Ge2Si3C3Sn2 in R3m, +1% biaxial strain in the (0001) plane by GGA-PBEsol → out-of-plane strain ε_⊥ for the (0001) orientation -0.402 %
NTc in P6₃/mmc, no. 194, (0001)-plane biaxial strain: +2.4% by GGA-PBE → out-of-plane strain ε_⊥ for the (0001) orientation -2.142 %
AlAs₆Ga₅ in R3, no. 146, (0001)-plane biaxial strain: +1.2% by GGA-PBE → out-of-plane strain ε_⊥ for the (0001) orientation -0.450 %
In3GaO6 in R3, -2% biaxial strain in the (0001) plane by GGA-PBEsol → out-of-plane strain ε_⊥ for the (0001) orientation 2.066 %
AlInO₆Sc₂ in R3, no. 146, (0001)-plane biaxial strain: +2% by r2SCAN meta-GGA → out-of-plane strain ε_⊥ for the (0001) orientation -1.664 %
N₂TiZr in P6̄m2, no. 187, (0001)-plane biaxial strain: +1.5% by GGA-PBEsol → out-of-plane strain ε_⊥ for the (0001) orientation -0.590 %
BiGeSb₃Te₇ in P3m1, no. 156, (0001)-plane biaxial strain: +1% by rev-vdW-DF2 → out-of-plane strain ε_⊥ for the (0001) orientation -1.085 %
Co₃Mn₃S₈ in R3̄m, no. 166, (0001)-plane biaxial strain: +2.4% by GGA-PBE → out-of-plane strain ε_⊥ for the (0001) orientation -1.556 %
Pb₂W in P6₂22, no. 180, (0001)-plane biaxial strain: -1% by GGA-PBEsol → out-of-plane strain ε_⊥ for the (0001) orientation 0.850 %
KInS2 in R-3m, +0.75% biaxial strain in the (0001) plane by GGA-PBEsol → out-of-plane strain ε_⊥ for the (0001) orientation -0.517 %
Co₄NbTa in P6̄m2, no. 187, (0001)-plane biaxial strain: +1% by GGA-PBEsol → out-of-plane strain ε_⊥ for the (0001) orientation -0.798 %
HgZnS2 in P3m1, -0.8% biaxial strain in the (0001) plane by DFT-LDA → out-of-plane strain ε_⊥ for the (0001) orientation 0.650 %
BiO₃Ru in R3c, no. 161, (0001)-plane biaxial strain: +1.5% by GGA-PBE → out-of-plane strain ε_⊥ for the (0001) orientation -1.834 %
Al₆N₅P in P3m1, no. 156, (0001)-plane biaxial strain: +1% by GGA-PBEsol → out-of-plane strain ε_⊥ for the (0001) orientation -0.677 %
Ni6MoSi6 in P6/mmm, +2.4% biaxial strain in the (0001) plane by GGA-PBE → out-of-plane strain ε_⊥ for the (0001) orientation -1.184 %
CdAs2O6 in P-31m, -0.75% biaxial strain in the (0001) plane by GGA-PBEsol → out-of-plane strain ε_⊥ for the (0001) orientation 0.694 %